Computed values

According to DFT (r2SCAN), scandium incorporated on the carbon sublattice in 4H-carborundum (space group No. 186) (4H crystal, +1 charged defect, Sc relaxes away from the C h-site, interstitial-like with an adjacent vacancy) has an on-site force constant of Sc (softest direction) of 20.9 eV/Å², an on-site force constant of Sc (intermediate direction) of 29.3 eV/Å² and an on-site force constant of Sc (stiffest direction) of 33.1 eV/Å².